Simulation summary

DFT-HSE06 run on zinc-blende AlP [F-43m], Sn on P's site (remark: not checked against measurements) finished: emission FWHM at 300 K for hole capture in charge state -1 = 0.32 eV
CCSD(T)//ωB97X-D3(BJ) run on POCl₂ → POCl + Cl (gas phase) (remark: not checked against measurements) finished: BDE at 0 K = 1.53 eV
harmonic transition-state theory on r2SCAN+rVV10//rev-vdW-DF2 run on reaction Rh(EtCp)* → Rh* + (EtCp)* on Rh(211) (remark: the same calculation in rev-vdW-DF2 missed its lab check on barriers; an earlier saddle may be higher; the slab's lower magnetic state isn't used) finished: log10 of the forward rate constant in s⁻¹ at 200 °C = 6.2, log10 of the forward rate constant in s⁻¹ at 300 °C = 7.3, log10 of the forward rate constant in s⁻¹ at 400 °C = 8.1, 300 °C reverse rate constant per site at unit coverages, log10(k/s⁻¹) = 8.5
PBE0-D3(BJ)//ωB97X-D3(BJ) run on gas-phase dissociative ionization e⁻ + Mo(NtBu)2(NH2) → Mo(NtBu)2 + NH2⁺ + 2 e⁻ (remark: not checked against measurements; a ground state's spin is unsure) finished: thermochemical threshold at 0 K = 15.07 eV
DFT-HSE06 run on Nb5Ge3B [P63/mcm], r2SCAN structure finished: ⟨v_F⟩ = 4.73 ×10⁵ m/s
r2SCAN+rVV10 run on TiN(111), with a full layer of O in the places of the next N, and H on one O in three, reaction O-H* + MoCp2H2 → O-MoH2(C5H5)* + CpH (MoCp2H2 = bis(cyclopentadienyl)dihydridomolybdenum), 0.93 nm² cell (remark: this method missed its lab check on barriers; a higher saddle may lie on the way; a lower path may exist) finished: energy barrier with respect to the adsorbed state = 2.51 eV, ΔE‡ relative to the separated reactants = 1.42 eV
ωB97M-V//r2SCAN+rVV10 run on hydrogen-covered GaN(0001̄), neutral Al atom on Ga's site, fractional H surface coverage 0.75, slab supercell with 1.05 nm² surface area per side (remark: r2SCAN+rVV10 missed its lab check) finished: total-energy difference E_2nd layer − E_6th layer = -0.02 eV, E_seg(6→4), negative = favourable = 0.00 eV
ωB97X-D3(BJ) run on gas-phase oxidative-addition TS for Ru(C₆H₆) + HI → RuH(C₆H₆)I, via the spin-triplet route finished: I-H distance (breaking bond) = 1.63 Å, Mayer bond order (MBO) of the I–H bond being broken = 0.90, forming Ru–I bond length = 2.67 Å, Mayer bond order of the forming Ru-I bond = 0.51, forming Ru–H bond length = 2.60 Å, Mayer bond order of the forming Ru-H bond = 0.08
r2SCAN with a full core hole run on amorphous In2O3, O atom (of a hydroxyl; neighbours In at 2.27 Å (which has 6 O), In at 2.33 Å (6 O); H at 0.978 Å; 0.98 Å from the defect) at interstitial H (charge +1; as a hydroxyl; nearest metals In at 2.6 Å, In at 2.8 Å, In at 2.9 Å, In at 3.2 Å and In at 3.3 Å), 1 eV broadening, energy scale calibrated to ZnO's measured peak (remark: such values missed their lab check; a learned potential made the glass) finished: leading-edge position of the O K-edge XAS at σ_abs = 0.25 Mb = 532.96 eV, center of gravity of the O K-edge absorption from 528 to 548 eV = 538.42 eV, E_peak (O K-edge XAS, peak 1 of 2) = 535.6 eV, photon energy of O K-edge absorption peak 2 of 2 = 538.9 eV
DFT (LDA) run on perovskite-type LaAlO₃, (111)-oriented film under +2% biaxial strain, space group R3̄c, pseudocubic setting with a ≤ b ≤ c (remark: the same calculation in r2SCAN+rVV10 missed its lab check; r2SCAN+rVV10 missed a lab check of how strain shifts anatase's soft mode) finished: soft-mode frequency (E ∥ a) = 172 cm-1, frequency of the b-polarised soft phonon = 172 cm-1, polar soft-mode frequency ω_SM along c = 172 cm-1, soft-mode dielectric strength normalised to the sum over all polar phonons (E ∥ a) = 0.28, relative weight of the soft mode in the phonon part of the permittivity (E ∥ b) = 0.28, soft-mode fraction of the ionic dielectric tensor component ε_ion,cc = 0.29
r2SCAN+rVV10 run on 4-layer stack of InSe in AbbA BccB CbbC AccA stacking, atomic planes listed from the bottom, A/B/C for anions and a/b/c for cations (remark: not checked against measurements) finished: layer-resolved CBM weight (layer 1, numbered bottom to top) = 19 %, layer-resolved CBM weight (layer 2, numbered bottom to top) = 31 %, layer-resolved CBM weight (layer 3, numbered bottom to top) = 31 %, layer-resolved CBM weight (layer 4, numbered bottom to top) = 19 %
ωB97M-V/SMD//B3LYP-D4 run on intermediate 2 of the Zr(OH)₃-OZr(OH)₃ + H₂PO₄⁻ reaction in water (Zr–O scission, cluster model of ZrO₂), 3 further explicit waters, etchant at 1 mol/L, a path on which the metal first binds the new group; at this point: with the bond whole and a new group other than water on the metal finished: Zr–O(leaving group) Wiberg bond index = 0.46, IAO partial charge of the central Zr = 1.79 e, intrinsic atomic orbital (IAO) charge of the departing oxygen = -0.82 e
RPBE on rescaled rev-vdW-DF2 geometries run on N in place of one Al atom 2.3 Å below the Al-terminated θ-CuAl2(001) surface, N relaxes off the site (remark: the same calculation in rev-vdW-DF2 missed its lab check on pure metals; metastable, as a structure with a displaced host atom lies lower) finished: N-on-Al defect formation energy E_f (chemical potentials: gas-phase NH₃ − 3/2 H₂ for N, elemental solid for Al) = 1.42 eV
PBE0-D3(BJ) on r2SCAN+rVV10 geometries run on amorphous Al2O3, reaction Al-O + H2S → Al-SH + H-O of one molecule with one Al-O bond, at one 1.75 Å bond picked as typical, with the attacked Al bonded to 4 O, and the leaving O to 3 Al at angles of 123° and 132° to the bond (remark: not checked against measurements; a learned potential made the glass; other bonds change too; the search is unsure in glasses with a metal) finished: pre-reactive complex energy relative to the separated reactants (free molecule and empty glass) = 2.06 eV
r2SCAN+rVV10 run on I substitutional at the Se site of freestanding single-layer 2H-WSe₂ finished: charge state with the lowest formation energy at midgap E_F = 1 e
CCSD(T)//PBE0-D3(BJ) run on gas-phase reaction SiEt → Si + Et finished: bond dissociation enthalpy at 298 K = 268.5 kJ mol⁻¹